Calculated properties

CdHg3STe3 [Amm2], Sb substituting for Te (next to 4 Hg), 16.7% Sb by r2SCAN → lattice constant a 4.493 Å, lattice constant b 9.112 Å, lattice constant c 12.77 Å, mean distance from the doped site to its 4 nearest neighbours 2.721 Å, change in volume per atom -0.630 %
MnPtPd$_{2}$ [No. 123] by r2SCAN → lattice constant a 3.906 Å, lattice constant c 3.898 Å
HfZrCu2Sn4 [P4mm] by r2SCAN → lattice constant a 4.160 Å, lattice constant c 9.197 Å
CaHfNi$_{2}$ [No. 123] by r2SCAN → lattice constant a 3.230 Å, lattice constant c 6.846 Å
hexagonal gallium phosphide, rhenium substitutional on gallium, 5.56% Re by r2SCAN → lattice constant a 3.839 Å, lattice constant c 6.336 Å, mean distance from the doped site to its 4 nearest neighbours 2.301 Å, change in volume per atom -0.035 %
Sn5Ge2Si5 [Pm], Al substituting for Si (site 4 of 5), 10% Al by r2SCAN → lattice constant a 7.292 Å, lattice constant b 4.184 Å, lattice constant c 10.47 Å, mean distance from the doped site to its 4 nearest neighbours 2.565 Å, change in volume per atom 0.608 %
SrYCuSe$_{3}$ [No. 63] by r2SCAN → lattice constant a 4.087 Å, lattice constant b 13.55 Å, lattice constant c 10.62 Å
BaCaZn [No. 123] by r2SCAN → lattice constant a 3.928 Å, lattice constant c 14.26 Å, density 3.663 g/cm³, mean distance to the nearest neighbour 3.340 Å, shortest distance between two atoms 3.270 Å
NbMoSi$_{2}$C$_{4}$ [No. 156] by r2SCAN → lattice constant a 3.162 Å, lattice constant c 11.07 Å
ScTiAl$_{6}$ [No. 123] by r2SCAN → lattice constant a 4.024 Å, lattice constant c 8.026 Å
AlB$_{4}$P$_{3}$As$_{2}$ [No. 160], germanium substitutional on phosphorus (site 1 of 3), 1 in 12 by r2SCAN → lattice constant a 3.392 Å, lattice constant c 42.65 Å, mean distance from the doped site to its 4 nearest neighbours 2.098 Å, change in volume per atom 0.344 %
tetragonal Rb$_{2}$KInF$_{6}$, lead substitutional on indium, 1 in 4 by HSE06 → lattice constant a 6.460 Å, lattice constant c 9.388 Å, mean distance from the doped site to its 6 nearest neighbours 2.224 Å, change in volume per atom 2.062 %
Zr2W2C3 [R-3m] by r2SCAN → lattice constant a 3.162 Å, lattice constant c 30.72 Å
HfNbN$_{2}$ [No. 187] by r2SCAN → lattice constant a 3.054 Å, lattice constant c 16.52 Å
Sb2AsS2 [C2/m], Si substituting for As, 1 in 6 by r2SCAN+D3(BJ) → lattice constant a 10.80 Å, lattice constant b 3.966 Å, lattice constant c 12.45 Å, mean distance from the doped site to its 3 nearest neighbours 2.543 Å, change in volume per atom -0.061 %
Mg3Ir2RhSn3 [P-62m] by r2SCAN → lattice constant a 7.538 Å, lattice constant c 3.268 Å
Pd$_{5}$SnSe$_{2}$, manganese substitutional on palladium (10-fold site) in a sheet, 1 in 20 by r2SCAN → lattice constant a 4.036 Å, height between the outermost atoms 6.901 Å, mean distance from the doped site to its 2 nearest neighbours 2.457 Å, change in area per atom 0.283 %
NiSi$_{2}$ (nickel disilicide) [No. 225], cobalt substitutional on silicon, 1 in 32 by r2SCAN → lattice constant a 5.366 Å, change in volume per atom -0.776 %
Sc$_{6}$MoAs$_{2}$ [No. 189], lutetium substitutional on scandium (12-fold site), 1 in 18 by r2SCAN → lattice constant a 7.334 Å, lattice constant c 4.029 Å, mean distance from the doped site to its 12 nearest neighbours 3.109 Å, change in volume per atom 0.905 %
Ga$_{4}$Al$_{4}$NP$_{7}$ [No. 1], mercury substitutional on gallium (site 3 of 4), 1 in 8 by r2SCAN → lattice constant a 3.809 Å, lattice constant b 6.567 Å, lattice constant c 12.63 Å, mean distance from the doped site to its 4 nearest neighbours 2.526 Å, change in volume per atom 1.788 %
MgYIn [No. 157], manganese substitutional on magnesium, 1 in 9 by PBEsol → lattice constant a 7.414 Å, lattice constant c 4.603 Å, mean distance from the doped site to its 12 nearest neighbours 3.195 Å, change in volume per atom -1.068 %
HfZrCN [No. 99] by r2SCAN → lattice constant a 3.264 Å, lattice constant c 13.86 Å
Y$_{4}$ScSe$_{7}$ [No. 8] by r2SCAN → lattice constant a 13.18 Å, lattice constant b 3.930 Å, lattice constant c 12.05 Å
Sc$_{4}$Au$_{2}$HgAl [No. 12] by r2SCAN → lattice constant a 8.297 Å, lattice constant b 4.802 Å, lattice constant c 8.492 Å, density 8.317 g/cm³, mean distance to the nearest neighbour 2.862 Å, mean distance from Au to its 14 nearest neighbours 3.168 Å
Hf$_{2}$AgZn$_{2}$ [No. 127] by r2SCAN → lattice constant a 6.700 Å, lattice constant c 3.954 Å
Mg$_{2}$Ag$_{2}$In, slab cut parallel to the (100) plane, about 8 Å thick (on the ordered crystal's own axes) by PBEsol → lattice constant a 3.436 Å, lattice constant b 7.521 Å, mean distance to the nearest neighbour 2.783 Å, height between the outermost atoms 6.013 Å
PtSSe, bromine substitutional on selenium in a sheet, 1 in 12 by r2SCAN → lattice constant a 3.621 Å, height between the outermost atoms 2.887 Å, mean distance from the doped site to its 3 nearest neighbours 2.676 Å, change in area per atom 0.035 %
Tl$_{2}$PdCl$_{3}$Br [No. 38], lead substitutional on thallium, 1 in 8 by r2SCAN → lattice constant a 4.162 Å, lattice constant b 10.39 Å, lattice constant c 10.00 Å, mean distance from the doped site to its 8 nearest neighbours 3.096 Å, change in volume per atom -2.915 %
CaPdPtGe$_{2}$ [No. 67], arsenic substitutional on germanium (5-fold site), 1 in 12 by r2SCAN → lattice constant a 6.088 Å, lattice constant b 6.100 Å, lattice constant c 10.12 Å, mean distance from the doped site to its 5 nearest neighbours 2.546 Å, change in volume per atom -0.016 %
HfZrSn [No. 157], sodium substitutional on hafnium, 1 in 9 by r2SCAN → lattice constant a 7.778 Å, lattice constant c 3.892 Å, mean distance from the doped site to its 4 nearest neighbours 2.816 Å, change in volume per atom 0.258 %
NbMnRu$_{2}$ [No. 123], titanium substitutional on manganese, 1 in 8 by PBEsol → lattice constant a 4.263 Å, lattice constant c 3.156 Å, mean distance from the doped site to its 8 nearest neighbours 2.637 Å, change in volume per atom 0.683 %
LaNi$_{4}$Si [No. 65] by r2SCAN → lattice constant a 5.213 Å, lattice constant b 8.231 Å, lattice constant c 3.953 Å